Computed values

According to WC, Ti2SiGe3 in C2, monoclinic (remark: doubtful: it includes the strain energy of another functional's geometry) has a formation energy of -0.51 eV per atom.

At the PBEsol+DMFT level, MoPt2Ni in P4/mmm shows a largest lasting moment of a d shell in the paramagnet of 0.692 μB, a largest instantaneous moment of a d shell of 1.937 μB and a mass enhancement of the quasiparticles of 1.423.